Calculated properties

## VMoSi2C4 (No. 156), P = 4 GPa
DFT-HSE06 results
D(E) averaged from about 0.2 eV below to about 0.2 eV above EF: 0.276 states/eV per atom

## GeCu3 (No. 194)
LAK results
D(E) averaged from about 0.2 eV below to about 0.2 eV above EF: 0.273 states/eV per atom

## ScTiSnN (No. 186)
DFT-PBEsol results
D(E) averaged from about 0.2 eV below to about 0.2 eV above EF: 0.482 states/eV per atom
GH: 90.12 GPa
Hill-averaged Young's modulus: 221.6 GPa
elastic stiffness coefficient c11: 252.3 GPa
elastic stiffness coefficient c12: 81.86 GPa
elastic stiffness coefficient c13: 73.32 GPa

## NbTiGe (I4/mmm), on the lattice of HfTiGe
DFT-r2SCAN results
D(E) averaged from about 0.2 eV below to about 0.2 eV above EF: 0.667 states/eV per atom

## VTaCSe2 (No. 156)
HSE06+D3(BJ) results
D(E) averaged from about 0.2 eV below to about 0.2 eV above EF: 0.152 states/eV per atom

## SrGa2B2N (No. 139), P = 5 GPa
mBEEF results
D(E) averaged from about 0.2 eV below to about 0.2 eV above EF: 0.188 states/eV per atom

## HfSi4C5 (No. 8)
HISS+SOC results
D(E) averaged from about 0.2 eV below to about 0.2 eV above EF: 0.213 states/eV per atom

## Ta2Mn2Ir3Rh (No. 69)
DFT-r2SCAN results
D(E) averaged from about 0.2 eV below to about 0.2 eV above EF: 0.496 states/eV per atom
spin polarization ratio near the Fermi energy: -34.80 %
largest single-site spin moment (m_max): 3.745 Bohr magnetons